Simulation summary

Formula, Case, Method, Distance between the silver solute and its closest copper neighbor [Å], Distance between the silver solute and its closest aluminum neighbor [Å], Bader charge of solute Ag [e], Voronoi cell volume of the Ag solute [Å3]
Ag in place of Cu at the Σ = 5 (310) symmetric tilt grain boundary (tilt axis [001]) in θ-CuAl₂, "most stable solute configuration, Γ = 1/0.91 atoms/nm²", r²SCAN, 2.46, 2.62, -2.08, 13.8